First-principles data

Be$_2$Si$_2$C$_3$ (#115) by r2SCAN meta-GGA → shear modulus 216 GPa, Young's modulus 488 GPa
Ba4GeO3 (Cmcm) by r2SCAN meta-GGA → energy of formation -2.20 eV per atom
TlHfO(AsO$_4$) (#33) by HSE06 hybrid DFT → calculated band gap 5.12 eV
RbIn$_2$Te$_4$ (#2) by r²SCAN+rVV10 → energy of formation -0.58 eV per atom